We ran GLLB-SC on zinc-blende GeC in #216 and found that its electron effective mass is 0.33 m_e.